Relaxed structures from a DFT study of these cases:
- Mo(CO)6 adsorbed on aminated monoclinic HfO2(001), with 3.8 bridging NH2 and 3.8 bridging OH per nm²
- the reaction Mo(CO)6 → MoC6O6* (in which its C bonds to the surface's O) on aminated monoclinic HfO2(001), with 3.8 bridging NH2 and 3.8 bridging OH per nm²
- the reaction Mo(CO)6 → Mo(CO)5* + CO on aminated monoclinic HfO2(001), with 3.8 bridging NH2 and 3.8 bridging OH per nm²

They can include metastable forms and reference structures, such as a clean host or a free molecule. Learned potentials proposed many of the starting structures, and made any amorphous part.

A slab (C5H24Hf32MoN8O69), relaxed in r2SCAN+rVV10 with the first 40 atoms held:
139
Lattice="10.179 0 0 0 10.3684 0 0 0 32.5" pbc="T T F"
H 4.284 1.05 6.001
H 9.374 1.047 6
H 4.287 6.232 6
H 9.374 6.232 6.001
H 3.098 2.048 6.49
H 8.188 2.046 6.488
H 3.101 7.232 6.486
H 8.187 7.23 6.488
N 3.767 1.36 6.815
N 8.857 1.359 6.814
N 3.769 6.544 6.813
N 8.856 6.543 6.814
O 4.429 3.962 7.258
O 9.518 3.962 7.258
O 4.428 9.146 7.258
O 9.518 9.146 7.258
H 0.518 0.019 7.366
H 5.608 0.019 7.366
H 0.519 5.203 7.366
H 5.607 5.203 7.37
O 1.145 0.739 7.639
O 6.234 0.739 7.64
O 1.146 5.924 7.638
O 6.234 5.924 7.642
Hf 2.993 4.974 8.156
Hf 8.082 4.974 8.157
Hf 2.992 10.158 8.157
Hf 8.082 10.158 8.157
Hf 5.071 2.412 8.382
Hf 10.161 2.412 8.382
Hf 5.071 7.597 8.382
Hf 10.16 7.596 8.382
O 1.775 3.385 8.637
O 6.864 3.384 8.637
O 1.775 8.568 8.637
O 6.864 8.569 8.637
O 3.574 1.24 9.471
O 8.664 1.239 9.47
O 3.574 6.424 9.47
O 8.663 6.423 9.471
O 4.039 3.898 9.773
O 9.129 3.899 9.772
O 4.038 9.081 9.774
O 9.127 9.08 9.772
O 0.781 1.692 10.329
O 5.871 1.689 10.328
O 0.779 6.877 10.331
O 5.872 6.874 10.33
Hf 2.464 2.778 10.656
Hf 7.553 2.777 10.655
Hf 2.464 7.959 10.657
Hf 7.556 7.957 10.658
Hf 4.695 0.222 11.108
Hf 9.788 0.22 11.107
Hf 4.699 5.407 11.111
Hf 9.787 5.406 11.114
O 1.321 4.306 11.365
O 6.411 4.305 11.367
O 1.324 9.485 11.366
O 6.407 9.477 11.368
O 3.126 1.332 12.045
O 8.219 1.331 12.035
O 3.128 6.518 12.047
O 8.21 6.516 12.067
O 3.623 3.839 12.326
O 8.714 3.841 12.319
O 3.627 9.02 12.333
O 8.715 9.016 12.325
O 0.337 0.862 13.015
O 5.427 0.861 13.01
O 0.334 6.047 13.024
O 5.427 6.053 13.022
Hf 2.063 4.954 13.268
Hf 7.145 4.951 13.271
Hf 2.054 10.127 13.27
Hf 7.146 10.13 13.256
Hf 4.279 2.394 13.714
Hf 9.39 2.414 13.706
Hf 4.288 7.589 13.727
Hf 9.37 7.582 13.735
O 0.909 3.464 14.019
O 5.987 3.451 14.005
O 0.887 8.64 14.027
O 5.983 8.651 14.05
O 2.702 1.272 14.607
O 7.809 1.284 14.581
O 2.719 6.462 14.614
O 7.772 6.461 14.671
O 3.196 3.941 14.898
O 8.29 3.956 14.875
O 3.185 9.119 14.9
O 8.274 9.125 14.881
O 4.954 1.811 15.734
O 10.049 1.845 15.745
O 4.974 7 15.782
O 10.038 7.004 15.764
Hf 6.769 2.733 15.94
Hf 1.689 2.761 15.988
Hf 1.676 7.942 15.993
Hf 6.764 7.957 15.999
Hf 3.743 0.209 16.231
Hf 8.85 0.228 16.187
Hf 3.751 5.396 16.233
Hf 8.844 5.383 16.244
O 5.632 4.439 16.65
O 0.522 4.465 16.673
O 0.526 9.648 16.662
O 5.611 9.633 16.683
H 6.231 5.131 17.016
H 1.145 5.181 16.979
H 1.143 10.357 16.985
H 6.236 10.357 16.973
O 2.311 1.229 17.131
O 7.385 1.195 17.095
O 2.306 6.403 17.131
O 7.445 6.418 17.268
N 8.085 3.741 17.48
N 2.961 9.004 17.55
N 8.086 9.033 17.495
N 2.978 3.828 17.556
H 8.788 3.061 17.748
H 8.79 8.368 17.793
H 3.646 3.144 17.894
H 3.636 8.325 17.88
H 7.561 3.94 18.324
H 7.625 9.368 18.331
H 2.465 4.141 18.373
H 2.461 9.318 18.375
C 5.948 4.958 19.712
Mo 7.369 6.432 19.655
C 5.915 7.867 19.701
O 5.165 4.151 19.946
C 8.923 5.121 19.915
O 5.137 8.691 19.882
C 8.777 7.845 20.086
O 9.81 4.447 20.187
O 9.549 8.592 20.49
C 7.167 6.366 21.599
O 7.034 6.322 22.742

A slab (C6H24Hf32MoN8O70), relaxed in r2SCAN+rVV10 with the first 40 atoms held:
141
Lattice="10.179 0 0 0 10.3684 0 0 0 32.5" pbc="T T F"
H 4.284 1.05 6.001
H 9.374 1.047 6
H 4.287 6.232 6
H 9.374 6.232 6.001
H 3.098 2.048 6.49
H 8.188 2.046 6.488
H 3.101 7.232 6.486
H 8.187 7.23 6.488
N 3.767 1.36 6.815
N 8.857 1.359 6.814
N 3.769 6.544 6.813
N 8.856 6.543 6.814
O 4.429 3.962 7.258
O 9.518 3.962 7.258
O 4.428 9.146 7.258
O 9.518 9.146 7.258
H 0.518 0.019 7.366
H 5.608 0.019 7.366
H 0.519 5.203 7.366
H 5.607 5.203 7.37
O 1.145 0.739 7.639
O 6.234 0.739 7.64
O 1.146 5.924 7.638
O 6.234 5.924 7.642
Hf 2.993 4.974 8.156
Hf 8.082 4.974 8.157
Hf 2.992 10.158 8.157
Hf 8.082 10.158 8.157
Hf 5.071 2.412 8.382
Hf 10.161 2.412 8.382
Hf 5.071 7.597 8.382
Hf 10.16 7.596 8.382
O 1.775 3.385 8.637
O 6.864 3.384 8.637
O 1.775 8.568 8.637
O 6.864 8.569 8.637
O 3.574 1.24 9.471
O 8.664 1.239 9.47
O 3.574 6.424 9.47
O 8.663 6.423 9.471
O 4.04 3.901 9.774
O 9.131 3.899 9.777
O 4.039 9.078 9.764
O 9.129 9.079 9.767
O 0.782 1.692 10.324
O 5.869 1.7 10.327
O 0.782 6.872 10.332
O 5.865 6.881 10.338
Hf 2.461 2.783 10.657
Hf 7.55 2.784 10.657
Hf 2.469 7.955 10.653
Hf 7.556 7.957 10.653
Hf 4.7 0.219 11.097
Hf 9.783 0.223 11.098
Hf 4.701 5.403 11.119
Hf 9.797 5.402 11.121
O 6.42 9.491 11.345
O 1.326 4.307 11.378
O 6.421 4.32 11.362
O 1.315 9.478 11.352
O 3.128 1.332 12.031
O 8.214 1.333 12.037
O 3.119 6.514 12.079
O 8.216 6.517 12.068
O 3.629 3.845 12.327
O 8.715 3.841 12.336
O 3.62 9.012 12.305
O 8.714 9.015 12.318
O 0.335 0.862 12.995
O 5.424 0.85 12.993
O 5.425 6.038 13.035
O 0.342 6.05 13.033
Hf 2.056 10.139 13.23
Hf 7.15 10.144 13.246
Hf 2.068 4.945 13.305
Hf 7.157 4.952 13.284
Hf 4.307 2.405 13.701
Hf 9.377 2.395 13.716
Hf 4.256 7.565 13.725
Hf 9.353 7.573 13.721
O 0.915 3.436 13.999
O 6.041 3.418 13.971
O 0.869 8.658 14.038
O 5.957 8.657 14.008
O 2.715 1.271 14.569
O 7.81 1.268 14.594
O 2.68 6.443 14.715
O 7.788 6.464 14.668
O 3.164 9.126 14.84
O 3.225 3.923 14.898
O 8.319 3.961 14.928
O 8.258 9.129 14.871
O 4.98 1.783 15.69
O 10.063 1.785 15.721
O 4.928 7.041 15.722
O 10.036 6.996 15.758
Hf 1.699 2.714 15.934
Hf 1.646 7.979 15.925
Hf 6.714 7.998 15.927
Hf 6.757 2.785 15.977
Hf 3.762 0.212 16.162
Hf 8.829 0.216 16.216
Hf 3.922 5.311 16.308
Hf 8.842 5.391 16.296
O 5.619 4.389 16.543
O 0.5 4.388 16.587
O 0.532 9.623 16.683
O 5.634 9.662 16.674
H 6.258 0.02 16.971
H 1.073 5.048 17.027
H 1.158 10.339 16.989
O 2.324 1.169 17.091
O 7.402 1.212 17.127
H 6.501 5.65 17.104
O 7.189 6.375 17.172
O 2.155 6.394 17.314
N 3.036 8.953 17.435
N 2.906 3.739 17.518
N 8.079 8.931 17.488
N 8.022 3.815 17.575
H 3.809 8.349 17.692
H 3.592 3.061 17.835
H 8.798 8.272 17.767
H 8.694 3.144 17.933
H 2.596 9.235 18.302
H 7.581 9.173 18.339
H 2.394 3.987 18.357
H 7.473 4.119 18.372
O 4.027 6.171 18.384
O 9.526 6.112 18.503
C 2.811 6.452 18.542
C 0.157 6.28 19.331
O 0.776 9.741 20.001
C 1.158 8.668 20.149
Mo 1.716 6.728 20.44
C 2.148 4.764 20.863
O 2.363 3.667 21.109
C 3.579 7.353 21.115
O 4.626 7.723 21.372
C 0.744 6.809 22.237
O 0.182 6.83 23.234
